Formula	Space group	System	Method	Remark	Result	experiment
hexagonal trisodium antimonide	P6<sub>3</sub>/mmc	under biaxial strain of -2.4% in the (11-20) plane	SevenNet-l3i5 (machine-learned potential)	-	minimum optical phonon frequency ω<sub>min</sub> at the Γ point (imaginary modes negative) 37.65 cm-1	-
MgZn5O6	Cm	-	rigid-ion Morse (force field)	-	minimum optical phonon frequency ω<sub>min</sub> at the Γ point (imaginary modes negative) 80.81 cm-1	-
In2 Se1 Te1	-	two-dimensional crystal, uniaxial strain of +1% in the sheet plane, transverse to the shortest primitive vector	PBEsol	-	minimum optical phonon frequency ω<sub>min</sub> at the Γ point (imaginary modes negative) 33.36 cm-1	-
Ge1 Mg2 O6 Sn1	R3	-	MACE-MPA-0 (machine-learned potential)	-	minimum optical phonon frequency ω<sub>min</sub> at the Γ point (imaginary modes negative) 159.3 cm-1	-
Mg1 O2 Zn1	R3m	-	MACE-MPA-0 (machine-learned potential)	-	minimum optical phonon frequency ω<sub>min</sub> at the Γ point (imaginary modes negative) 118.1 cm-1	-
wurtzite gallium monophosphide	P6<sub>3</sub>mc	-	PBEsol	-	minimum optical phonon frequency ω<sub>min</sub> at the Γ point (imaginary modes negative) 73.22 cm-1	-
Al1 Co1 Mn1 Nb1	F-43m	under biaxial strain of -1.5% in the (001) plane	MACE-MPA-0 (machine-learned potential)	-	minimum optical phonon frequency ω<sub>min</sub> at the Γ point (imaginary modes negative) 214.5 cm-1	-
Ag1 S1 Sc1 Se1	Cc	-	PET-OMat-S (machine-learned potential)	-	minimum optical phonon frequency ω<sub>min</sub> at the Γ point (imaginary modes negative) 27.96 cm-1	-
As4 C1 Cr4 Mo1	P3m1	-	PET-OMat-S (machine-learned potential)	-	minimum optical phonon frequency ω<sub>min</sub> at the Γ point (imaginary modes negative) 83.47 cm-1	-
Cd1 Mg1 S2	P3m1	-	PBE	-	minimum optical phonon frequency ω<sub>min</sub> at the Γ point (imaginary modes negative) 64.04 cm-1; ε<sub>∞</sub> (isotropic average) 4.912; long-wavelength refractive index n<sub>∞</sub> averaged over polarisation directions 2.216	-
zinc chromite	Fd-3m	+2.4% equibiaxial strain in (001), other strain components zero	MACE-MPA-0 (machine-learned potential)	not the ground state	minimum optical phonon frequency ω<sub>min</sub> at the Γ point (imaginary modes negative) 149.8 cm-1	-
Nb1 O8 Sc2 Ta1	Immm	-	MACE-MPA-0 (machine-learned potential)	-	minimum optical phonon frequency ω<sub>min</sub> at the Γ point (imaginary modes negative) -90.36 cm-1	-
Pb1 Te2 Zn1	P-4m2	-	PET-MAD-S 1.6+D3(BJ) (machine-learned potential)	-	minimum optical phonon frequency ω<sub>min</sub> at the Γ point (imaginary modes negative) 27.68 cm-1	-
tetragonal barium metatitanate	-	8 GPa	PBEsol	doubtful	minimum optical phonon frequency ω<sub>min</sub> at the Γ point (imaginary modes negative) -58.21 cm-1	-
Bi1 C2 V1	P6<sub>3</sub>mc	under biaxial strain of -2.4% in the (0001) plane	PBE+D3(BJ)	-	minimum optical phonon frequency ω<sub>min</sub> at the Γ point (imaginary modes negative) -27.72 cm-1	-
Al3 As1 P2	Imm2	-	PET-OMAD-S+D3(BJ) (machine-learned potential)	-	minimum optical phonon frequency ω<sub>min</sub> at the Γ point (imaginary modes negative) 97.02 cm-1	-
Ga1 N8 Sc5 Y2	P4/mmm	under biaxial strain of -1% in the (001) plane	PBEsol	-	minimum optical phonon frequency ω<sub>min</sub> at the Γ point (imaginary modes negative) -121.4 cm-1	-
Al2 Bi1 O6 Sc1	P-3m1	-	MACE-MPA-0 (machine-learned potential)	-	minimum optical phonon frequency ω<sub>min</sub> at the Γ point (imaginary modes negative) 83.54 cm-1	-
Mo1 Si1 Sn1	P3<sub>2</sub>12	under biaxial strain of -2% in the (0001) plane	r²SCAN+D3(BJ)	-	minimum optical phonon frequency ω<sub>min</sub> at the Γ point (imaginary modes negative) 109.3 cm-1	-
Ag1 Nb1 Ru2	Fm-3m	-	LDA	-	minimum optical phonon frequency ω<sub>min</sub> at the Γ point (imaginary modes negative) 157.1 cm-1	-
antifluorite dimagnesium stannide	-	-	r2SCAN	-	minimum optical phonon frequency ω<sub>min</sub> at the Γ point (imaginary modes negative) 194.6 cm-1	-
rock-salt zirconium(III) nitride	Fm-3m	under biaxial strain of +4.5% in the (110) plane	vdW-DF	-	minimum optical phonon frequency ω<sub>min</sub> at the Γ point (imaginary modes negative) 346.4 cm-1	-
Mg4 S1 Te3	P-4m2	under biaxial strain of +1.5% in the (001) plane	optB88-vdW	-	minimum optical phonon frequency ω<sub>min</sub> at the Γ point (imaginary modes negative) 52.96 cm-1	-
Hg1 S2 Se2 Zn3	Pmm2	-	Stillinger-Weber (force field)	-	minimum optical phonon frequency ω<sub>min</sub> at the Γ point (imaginary modes negative) 66.24 cm-1	-
Si7 Sn1	Amm2	-	GFN1-xTB (tight binding)	-	minimum optical phonon frequency ω<sub>min</sub> at the Γ point (imaginary modes negative) 45.95 cm-1	-
tin(IV) oxide	R32	-	PBE	-	minimum optical phonon frequency ω<sub>min</sub> at the Γ point (imaginary modes negative) -48.85 cm-1; ε<sub>∞</sub> (isotropic average) 2.682; long-wavelength refractive index n<sub>∞</sub> averaged over polarisation directions 1.638; birefringence n<sub>∥</sub> − n<sub>⊥</sub> relative to the optic axis 0.073	SnO2 (cassiterite, P42/mnm): size of the birefringence = 0.1 (single crystal, natural gem); SnO2 (rutile, P42/mnm): electronic permittivity = 4, refractive index = 2.006
Zr3HfS8	P-4m2	-	SevenNet-l3i5 (machine-learned potential)	-	minimum optical phonon frequency ω<sub>min</sub> at the Γ point (imaginary modes negative) -35.78 cm-1	-
Al5P4As	Imm2	-	PBEsol	-	minimum optical phonon frequency ω<sub>min</sub> at the Γ point (imaginary modes negative) 86.68 cm-1	-
lanthanum hexaboride	Pm-3m	-	LAK	-	minimum optical phonon frequency ω<sub>min</sub> at the Γ point (imaginary modes negative) 186.9 cm-1	-
Pb3 S1 Se2	P-3m1	-	MACE-MPA-0 (machine-learned potential)	-	minimum optical phonon frequency ω<sub>min</sub> at the Γ point (imaginary modes negative) 34.67 cm-1	-
Ag1 Au1 O4 Y2	P-6m2	-	MACE-MPA-0 (machine-learned potential)	-	minimum optical phonon frequency ω<sub>min</sub> at the Γ point (imaginary modes negative) 38.72 cm-1	-
Al2 Ga4 N8 Sb1 Sc1	I-4m2	-	PET-OMAD-S (machine-learned potential)	-	minimum optical phonon frequency ω<sub>min</sub> at the Γ point (imaginary modes negative) -51.36 cm-1	-